1. the aqueous cleavage of the Si-O bond of Si(OH)2F-OSiH3 (a cluster model of SiO2) by OH⁻, 2 further explicit waters, etchant at 1 mol/L, associative path: PBE0-D3(BJ)/SMD//B3LYP-D4 (remark: this method missed its lab check) Gibbs free energy of association of the separated reactants into the reactant complex at 25 °C -37.9 kJ mol⁻¹, relative Gibbs energy of TS1 (Si-O formation, 25 °C, separated reactants taken as zero) 21.4 kJ mol⁻¹, relative Gibbs energy of the intermediate adduct (25 °C, separated reactants taken as zero) -31.8 kJ mol⁻¹, G(TS2) − G(separated reactants) for the Si–O bond-breaking step at 25 °C -4.2 kJ mol⁻¹, product-complex free energy at 25 °C, referenced to the free reactants -37.5 kJ mol⁻¹
2. single Sn atom on free-standing graphene with a one-ring six-atom hole: r²SCAN+rVV10 (remark: this method missed its lab check) E$_{bind}$ at the most favourable binding site, free-atom reference, positive when bound 5.97 eV, E$_{f}$ at the lowest-energy site (μ_Sn = bulk Sn) -2.58 eV, relative energy of the deepest site (zero: adatom on pristine sheet) -5.50 eV
3. third intermediate in the aqueous cleavage of the Si-O bond of SiF3-OSi(OH)2F (a cluster model of SiO2) by acid hydrolysis with H3O⁺, 3 further explicit waters, etchant at 1 mol/L, associative path; at this point: adduct: ωB97M-V/SMD//B3LYP-D4 WBI of the Si–O bond to the leaving group 0.37, partial charge on the central Si from IAO population analysis 2.06 e, net atomic charge of the leaving O from IAO population analysis -0.85 e
4. Mo$_{3}$Si (Pm-3n), chemical (antisite) disorder, S$_{LRO}$ = 0.89, versus 1 for the ordered crystal and 0 for random site occupancy: PBEsol density of states at the Fermi level 0.52 states/(eV atom), energy per atom relative to the perfect crystal 0.071 eV atom⁻¹
5. gas-phase dissociation CoCl2(PMe3)⁺ → CoCl2⁺ + PMe3: ωB97M-V//ωB97X-D3(BJ) (remark: not checked against measurements) 0 K dissociation energy 3.92 eV
6. H$_{2}$O$_{2}$_ads on iridium (111): rev-vdW-DF2 (remark: this method missed its lab check on binding energies) harmonic ΔG$_{ads}$ at 200 °C, 10 Pa 0.46 eV, harmonic ΔG$_{ads}$ at 300 °C, 10 Pa 0.69 eV, harmonic ΔG$_{ads}$ at 400 °C, 10 Pa 0.91 eV
7. HfO$_{2}$(-111) (monoclinic, hydroxylated, 2.3 terminal OH nm⁻² + 2.3 bridging OH nm⁻²), Hf atom (in Cl2Hf; bonded to 2 Cl, and to 2 O of the surface) of the adsorbed product of the step O-H* + O-HfCl3* → (O)2HfCl2* + HCl (earlier: HfCl4 binds at O-H and loses Cl as HCl), coverage = 0.76/nm2: HSE06 ΔSCF on r²SCAN+rVV10 geometries (remark: its lab check passed, but had no case like this; the product may have lower forms; less sure for a transition metal in a compound) Hf 4f7/2 binding energy shift relative to the substrate peak 0.45 eV
8. Zn(C2H5)(dmap) adsorbed on Ni(111), dmap: 1-dimethylamino-2-propoxide: RPBE//rev-vdW-DF2 (remark: the same calculation in rev-vdW-DF2 missed its lab check) adsorbate binding energy (negative = attractive) -0.32 eV, ΔE$_{f}$ (vs. Zn(s), CH$_{4}$(g), H$_{2}$O(g), NH$_{3}$(g), H$_{2}$(g)) 7.37 eV
9. Si, chlorine-vacancy pair ($\mathrm{Cl_{i}}$–$\mathrm{v_{Si}}$), most favourable atomic arrangement for each defect charge: HSE06 (remark: the spin is unsure) P$_{min}$ (q = 0), lowest principal value of the elastic dipole tensor P$_{ij}$ (P > 0 for expansion) 5.8 eV, middle principal value of the elastic dipole tensor P$_{ij}$ at q = 0 (positive = expands the crystal) 6.4 eV, highest principal component of the elastic dipole tensor, P$_{max}$ (charge state 0, positive for expansion of the host) 10.3 eV
10. reaction Ti(N(CH3)2)Cl2* → TiCl2* + N(CH3)2* on Si-terminated C54-TiSi2(111): RPBE//rev-vdW-DF2 (remark: this method puts whole depositions too far uphill) ΔE$_{rxn}$ (species adsorbed separately) 0.27 eV
11. shorted MIM capacitor with a wurtzite AlN(0001) dielectric and Rh(001) electrodes, 8 cation planes thick, fcc Rh strained to fit the film, abrupt single-domain model, at the interface that the polarization points away from: r²SCAN+rVV10 (remark: not checked against measurements) number of contacts from film N to electrode Rh, normalized by interface area 14.4 per nm², d$_{min}$(N_film–Rh_electrode) 2.06 angstrom, average N(film)–Rh(electrode) contact distance 2.17 angstrom, number of contacts from film Al to electrode Rh, normalized by interface area 19.2 per nm², d$_{min}$(Al_film–Rh_electrode) 2.75 angstrom, average Al(film)–Rh(electrode) contact distance 2.92 angstrom
12. additional Ga atom dissolved in a-SiC:H (42% H), E$_{F}$ = E$_{CBM}$ − E$_{g}$/2: r2SCAN (remark: not checked against measurements; the glass is a bond-switching model; no lower charge was tried) equilibrium charge state 0.00 e